First-principles data

With r2SCAN, we obtain for AgIn (#221) (remark: without LO-TO splitting) a highest zone-center phonon frequency of 98 cm⁻¹.

With PBE+D3(BJ), we obtain for VSnSSe3 (#6) (on the lattice of VPtSSe3) a calculated band gap of 0.00 eV.

Calculations on InBPAs (#6) with MACE-MPA-0 (machine-learned potential) yield a shear modulus (Hill average) of 22.57 GPa, a Young's modulus (Hill average) of 61.21 GPa, a Poisson's ratio (Hill average) of 0.356, a Vickers hardness (empirical estimate) of 3.409 GPa, a longitudinal speed of sound in a polycrystal of 4.521 km/s and a transverse speed of sound in a polycrystal of 2.139 km/s.

Calculations on GaAl4P4As (#160) (at 8 GPa) with LDA yield a mean electron effective mass of 0.31 electron masses.